{"formula": "ordered Sn0.5Ge0.5O2", "sg": "I41md, No. 109", "case": "antimony dopant on a germanium site (SbGe), in the growth that favours it most", "xc": "r2SCAN with HSE06 band edges", "remark": "further charges may be stable", "defect formation energy of the 0 charge state for E_F at the valence band edge [eV]": 0.40}